First-principles data

MACE-MPA-0 (machine-learned potential) run on AuSbO2 (R-3m) finished: softest optical mode frequency at q = 0 (negative if unstable) = -104.4 cm^-1
DFT-PBE run on Si2GeO6 (#5) finished: theoretical band gap Eg = 4.6 eV
PBE+D3(BJ) run on InAlAsSb (#160), -1.5% uniaxial strain along [0001] finished: softest optical mode frequency at q = 0 (negative if unstable) = 42.10 cm^-1
DFT (LDA) run on MgZnO2 (#156), P3m1 order with 38% unlike pairs finished: E_f = -2.2 eV per atom